DFT results

Q: What does r²SCAN give for ordered SnS0.2Se0.8 (Immm)?
A: The formation energy is -0.40 eV/atom.

Q: What does r²SCAN give for AsNb3P2 (Cm) (ordering with Cm symmetry, 25% of pairs unlike) (remark: doubtful: it includes the strain energy of another functional's geometry)?
A: The formation energy is -0.96 eV/atom.

Measurements on RuAl (Pm-3m) find a formation enthalpy of -120 kJ/mol, or -0.64 eV/atom.
Task: estimate the GGA-PBE result for B2 RuAl (Pm-3m).
Answer: formation energy -0.62 eV/atom

Task: estimate the PBE+D3(BJ) result for BiSbSe3 (C2/m).
Answer: formation energy -0.33 eV/atom

Task: estimate the PET-MAD-S 1.6 (machine-learned potential) result for PtCuAl4 (P4/mmm).
Answer: formation energy -0.39 eV/atom

Q: What does GGA-PBEsol give for C3Ge3Hf4Sn2 (P3m1) (remark: doubtful: it includes the strain energy of another functional's geometry)?
A: The formation energy is 0.29 eV/atom.

Q: What does GGA-PBE give for Er4Co7Ga6 (Im-3m)?
A: The formation energy is -0.37 eV/atom.

Task: estimate the rev-vdW-DF2 result for TlAl2CP (P4mm).
Answer: formation energy 0.05 eV/atom

Q: What does MS2 give for Tl2Na2PBr (P4mm) (remark: doubtful: it includes the strain energy of another functional's geometry)?
A: The formation energy is -0.40 eV/atom.

Q: What does r²SCAN give for Cd2HgS4Zn (P3m1)?
A: The formation energy is -0.66 eV/atom.

Q: What does GGA-PBE give for ordered W0.2Mo0.8 (I4/mmm)?
A: The formation energy is 0.34 eV/atom.

Q: What does GGA-PBE give for Pt6GaSb (P4/mmm)?
A: The formation energy is -0.31 eV/atom.